First-principles data

DFT (PBEsol) gives a free-standing 2D crystal of ZrSnTe2S2 a density of states within about 0.4 eV of the Fermi level of 0.249 states/eV per atom.
rev-vdW-DF2 predicts that Ge2Ga2Bi2SeS (Pm) has a volume of 27.6 Å³ per atom.